DFT results

| Formula | System | Functional | Remark | Isotropic hyperfine constant a(²⁹Si) [MHz] | ²⁹Si anisotropic HFCC A_aniso (A∥ = A_iso + 2A_aniso) [MHz] |
|---|---|---|---|---|---|
| low quartz (SiO2) | Cr(Si) defect, charge -1, spin 3/2, about C2 symmetry, nucleus: Si with 4 O at 1.57 to 1.63 Å, 3.2 Å from the atom with the most spin, mean of 2 alike | DFT-HSE06 | the isotropic part lacks core polarization | -8.61 | -0.74 |